Bi2O2Se [I4/mmm]; hybrid DFT (HSE06); calculated smallest direct gap 2.142 eV
monoclinic MgWO4, -1% biaxial strain in the (001) plane; DFT-PBEsol; lowest optical phonon at the zone centre (negative if imaginary) 98.65 cm⁻¹
Al3P2As [P3m1], at 3 GPa; PET-OMat-S (machine-learned potential); volume 21 Å³ per atom
Ca3MgPNI2 [Pm]; DFT-PBEsol; shear modulus (Hill average) 25.45 GPa; Young's modulus (Hill average) 64.11 GPa; Poisson's ratio (Hill average) 0.259; longitudinal speed of sound in a polycrystal 4.539 km/s; transverse speed of sound in a polycrystal 2.587 km/s